tetragonal CaY2Sn9 (#123) | r²SCAN | permittivity at 633 nm (ε1) -24 | permittivity at 633 nm (ε2) 24
tetragonal YMnNiP2 (#119) | r²SCAN | log moment slope with log volume 1.19 | hydrostatic bulk modulus 104 GPa
KAsP2O8 (P-3) | r2SCAN shifted to the HSE06 gap | refractive index at long wavelengths 1.63 | electronic permittivity 2.67 | refractive index at 589 nm 1.65 | birefringence at long wavelengths 0.045 | birefringence at 589 nm 0.051 | Abbe number 56
monoclinic Ca3AgSi3 (#12) | r²SCAN | electrons per atom (filled shells, Ag 4d) 9.8 | band centre from the Fermi level (filled shells, Ag 4d) -5.32 eV | electrons per atom (filled shells, Si 3p) 3.7 | band centre from the Fermi level (filled shells, Si 3p) -2.40 eV
tetragonal Li2CaZrF8 (#82) | r²SCAN | electron mass (in the ab plane) 49 m_e
tetragonal Ti2MnGe2 (#127) | r²SCAN | electrons per atom (filled shells, Ge 4p) 3.2 | band centre from the Fermi level (filled shells, Ge 4p) -3.58 eV
tetragonal Hf4Ni3Al16 (#123) | r²SCAN | unscreened plasma energy of free electrons 3.82 eV | least unscreened plasma energy over polarisations 3.19 eV | lowest plasmon 16.56 eV | plasmonic quality −ε1/ε2 at 633 nm 0.02 | sunlight absorbed by an opaque piece 39 % | daylight through a 10 nm film 21 %
NaSn2MoF8 (P-1) | r2SCAN+U | mean Bader basin volume (Na) 8.8 Å³ | mean Bader basin volume (Sn) 24.6 Å³ | mean Bader basin volume (Mo) 13.2 Å³ | mean Bader basin volume (F) 15.8 Å³
tetragonal Ni5SiSb (#123) | r²SCAN | elastic constant (C11) 236 GPa | elastic constant (C12) 123 GPa | elastic constant (C13) 163 GPa | elastic constant (C33) 262 GPa | elastic constant (C44) 92.3 GPa | elastic constant (C66) 91.5 GPa
orthorhombic YbPtGa (#62) | r²SCAN | volume 19.2 Å³ per atom
CsHg2AlS4 (I222) | r2SCAN+rVV10 | energy above hull 33 meV/atom | cohesive energy 3.16 eV/atom | density 5.13 g/cm³ | formation energy with spin-orbit coupling -0.874 eV/atom
Cs2Co2PtSe4 (Fmmm) | r2SCAN+rVV10 | field gradient Vzz (Cs) -5.18 ×10²¹ V/m² | field gradient's asymmetry (Cs) 0.49 | quadrupole coupling size (Cs) 0.430 MHz | highest NQR line (Cs) 0.090 MHz | field gradient Vzz (Co) 11.2 ×10²¹ V/m² | field gradient's asymmetry (Co) 0.38
ZrIrPdGa (I-4m2) | r²SCAN | mean Bader basin volume (Zr) 12.2 Å³ | mean Bader basin volume (Ir) 21.2 Å³ | mean Bader basin volume (Pd) 17.1 Å³ | mean Bader basin volume (Ga) 13.4 Å³
tetragonal ScMo (#129) | r²SCAN | elastic constant (C11) 250 GPa | elastic constant (C12) 44.9 GPa | elastic constant (C13) 57.3 GPa | elastic constant (C33) 121 GPa | elastic constant (C44) 53.4 GPa | elastic constant (C66) 33.9 GPa
orthorhombic Y3PSe2 (#71) | r²SCAN | nearest neighbours (Y–P) 2.75 Å | nearest neighbours (Y–Se) 2.86 Å
cubic K2PrNpO6 (#225) | r²SCAN | nearest neighbours (Np–O) 2.01 Å | nearest neighbours (Pr–O) 2.36 Å | nearest neighbours (K–O) 3.10 Å
Cu2AsSeS2 (Cmc21) | r²SCAN | energy of formation -0.20 eV per atom
rhombohedral BaY2Pt9 (#166) | r²SCAN | colour CIELAB (L*) 82 | colour CIELAB (a*) -1 | colour CIELAB (b*) 5 | colour CIELAB (C*) 5
monoclinic Li3PaSn2Se6 (#12) | HSE | computed least direct gap 1.65 eV | computed band gap with spin-orbit coupling 1.41 eV | computed least direct gap with spin-orbit coupling 1.48 eV
tetragonal Zr3Pt12Ga (#123) | r²SCAN | states at the Fermi level per eV per atom of its element (Zr 4d) 0.067 | states at the Fermi level per eV per atom of its element (Pt 5d) 0.34 | states at the Fermi level per eV per atom of its element (Ga 4s) 0.014 | states at the Fermi level per eV per atom of its element (Ga 4p) 0.057
Sc5MoN6 (C2/m) | r²SCAN | plasma frequency 1.18 eV | rms Fermi velocity 2.07 ×10⁵ m/s | resistivity times mean free path 103 ×10⁻¹⁶ Ω m² | lowest plasma frequency 0.97 eV | highest plasma frequency 1.47 eV | resistivity times mean free path along best axis 73.8 ×10⁻¹⁶ Ω m²
Tl2NbBr4F2 (I4/mmm) | r2SCAN+rVV10 | nearest neighbours (Nb–F) 1.89 Å | nearest neighbours (Nb–Br) 2.63 Å | nearest neighbours (Tl–Br) 3.40 Å
monoclinic La4MgGe2 (#9) | r²SCAN | mean Bader charge (La) 1.06 e | mean Bader charge (Mg) -0.20 e | mean Bader charge (Ge) -2.01 e
triclinic C20H24As2Cl2O4S4 (#2) | r2SCAN+rVV10 | electron mass (at 7° from a) 1.7 m_e | electron mass (at 19° from the normal to the ac plane) 6.5 m_e | electron mass (at 11° from [01−1]) 9.4 m_e